Simulation summary

Formula; System; Theory; Remark; Average ICOHP of the intact Al–Ni back bonds before surface modification (lifted surface Al bonded to 3 added N) [eV]
NiAl (110) surface, bare before adsorption, with 17.3 × 10¹⁴ N atoms/cm² adsorbed; simulation cell with a 0.92 nm² cross-section parallel to the surface; r2SCAN+rVV10; "a rebuilt layer, which a real surface needn't reach; from a provisional projection; r2SCAN+rVV10's magnetism here may be an artefact"; -1.51